Simulation summary

beta-Si3N4 [P63/m], O on N's site next to a vacancy of N, charge -1, spin 1/2, on the N site with 3 Si at a mean 1.73 Å and the N site with 3 Si at a mean 1.74 Å, about Cs symmetry, nucleus: Si with 2 N at 1.90 to 1.91 Å and 2 Si at 2.33 Å, with the most spin / PBEsol on HSE06 geometries / integrated spin magnetization in the atom's Voronoi volume 0.559 electrons
4H-silicon carbide, complex formed by a magnesium dopant on a silicon site and a carbon vacancy, 4H polytype, charge -1, spin 1/2, on the hexagonal site of C and the quasi-cubic site of Si, about Cs symmetry, nucleus: Si with 3 C at 1.88 Å, with the most spin / PBEsol on HSE06 geometries / integrated spin magnetization in the atom's Voronoi volume 0.332 electrons
monoclinic hafnium oxide, interstitial titanium atom, charge +3, spin 1/2, about C1 symmetry, nucleus: Hf with 7 O at 1.99 to 2.34 Å and 1 Ti at 2.57 Å, 2.57 Å from the atom with the most spin / r2SCAN on HSE06 geometries / integrated spin magnetization in the atom's Voronoi volume 0.074 electrons
diamond cubic Si [Fd-3m], Au on Si's site next to N on Si's site, charge 0, spin 1, about C3v symmetry, nucleus: Si with 3 Si at 2.34 Å and 1 Au at 2.41 Å, 2.41 Å from the atom with the most spin, mean of 3 alike / HSE (remark: the ground state is unsure) / integrated spin magnetization in the atom's Voronoi volume 0.264 electrons / PAW-sphere s spin population of the atom 0.013 electrons / atomic p spin population ρp (PAW sphere) 0.096 electrons / integrated d spin density inside the atomic PAW sphere 0.004 electrons
zinc-blende SiGe [F-43m, No. 216], germanium vacancy, an ordered alloy, charge -3, spin 1/2, about C2v symmetry, nucleus: Ge with 4 Si at 2.40 to 2.43 Å, 6.51 Å from the atom with the most spin, mean of 2 alike / HSE (remark: a lower, rearranged state exists; the state is in doubt) / integrated spin magnetization in the atom's Voronoi volume 0.016 electrons / PAW-sphere s spin population of the atom 0.002 electrons / atomic p spin population ρp (PAW sphere) 0.008 electrons / integrated d spin density inside the atomic PAW sphere 0.001 electrons
quartz (silica) [P3221, No. 154], complex formed by a magnesium dopant on a silicon site and a nitrogen dopant on an oxygen site, charge +2, spin 1/2, about C1 symmetry, nucleus: Si with 4 O at 1.60 to 1.69 Å, 2.65 Å from the atom with the most spin / DD-PBE0 on HSE06 geometries / integrated spin magnetization in the atom's Voronoi volume 0.021 electrons
hafnium silicate [I41/amd, No. 141], oxygen vacancy, charge +1, spin 1/2, about Cs symmetry, nucleus: Si with 3 O at 1.61 Å, with the most spin / PBEsol on HSE06 geometries (remark: this charge is never the stable one) / integrated spin magnetization in the atom's Voronoi volume 0.492 electrons
disilicon dinitride oxide [Cmc21, No. 36], phosphorus dopant on a silicon site, charge 0, spin 1/2, about C1 symmetry, nucleus: Si with 1 O at 1.62 Å and 3 N at 1.71 to 1.73 Å, 3.02 Å from the atom with the most spin / DD-PBE0 on HSE06 geometries (remark: this charge is never the stable one) / integrated spin magnetization in the atom's Voronoi volume 0.012 electrons
monoclinic zirconia, complex formed by an interstitial hydrogen atom and an interstitial hydrogen atom, charge +1, spin 1/2, about C1 symmetry, nucleus: Zr with 7 O at 2.05 to 2.29 Å, 3.32 Å from the atom with the most spin / r2SCAN on HSE06 geometries (remark: this charge is never the stable one) / integrated spin magnetization in the atom's Voronoi volume 0.048 electrons
zinc-blende indium phosphide, indium self-interstitial, charge +2, spin 1/2, about Td symmetry, nucleus: P with 4 In at 2.55 Å, 10.55 Å from the atom with the most spin, mean of 12 alike / DD-PBE0 on HSE06 geometries / integrated spin magnetization in the atom's Voronoi volume 0.004 electrons
carbon [Fd-3m, No. 227], complex formed by the carbon self-interstitial and the carbon self-interstitial, charge -1, spin 1/2, about C1 symmetry, nucleus: C with 3 C at 1.49 to 1.54 Å, with the most spin / r2SCAN on HSE06 geometries / integrated spin magnetization in the atom's Voronoi volume 0.325 electrons